DFT results

threefold-coordinated Si atom with one dangling bond and three Si neighbours, near the interface between SiO$_{2}$ and Si(001), 0.7 Å into the Si from interface 2, total charge +1, reaction: Si-H + H in a bond of the channel → bare Si + H2 by HSE06 (remark: one path at one site in one model; an end point may not be fully relaxed; this method missed its lab check) -> saddle-point energy measured from the separated neutral dangling bond, H$_{2}$ in vacuum and a hole at the valence band maximum of silicon 0.43 eV, final-state energy E$_{FS}$ measured from the separated neutral dangling bond, gas-phase H$_{2}$ and hole at the top of the Si valence band 0.11 eV